Calculated properties

GGA-PBEsol run on monoclinic HfO2 in P21/c, vanadium interstitial migration, path: the lowest for long-range travel along one line, charge +2 (remark: a rival form or path lies close; not checked against measurements) finished: activation volume for migration (positive when the barrier increases with pressure) = 9.6 Å³
HSE run on Si-I, vacancy-assisted diffusion of substitutional C on Si sites, path: the lowest for long-range travel, charge 0 (remark: a change of spin could lower the barrier; a rival form or path lies close; the same calculation in r2SCAN missed its lab check) finished: activation volume for migration (positive when the barrier increases with pressure) = 3.0 Å³, rate of change of the diffusion barrier with equibiaxial tensile strain in the (001) plane, lowest value over orientations = -138 meV/%, biaxial strain sensitivity of the activation energy for migration, (001) plane, tension positive, signed maximum over orientations = 51 meV/%, lowest (signed) strain coefficient of the migration energy among orientations, under uniaxial tension along [110] = -153 meV/%, (∂E_m/∂ε)_max over orientations, uniaxial stress along [110], tension positive = 43 meV/%